First-principles data

We ran EAM (force field) on L21 TaCo2Al and found that its average volume per atom is 13.7 Å³/atom.

We ran DFT-PBEsol on AgHF2 (space group P63/mmc) ((0001) biaxial strain, ε = +2.4%) and found that its average volume per atom is 14.0 Å³/atom.

When Ba2SrPbTe4 (space group P2/m) is calculated with TPSSh, the average volume per atom is 39.9 Å³/atom.

We ran PET-MAD-S 1.6 (machine-learned potential) on Na5HF4 (space group C2/m) and found that its average volume per atom is 12.3 Å³/atom.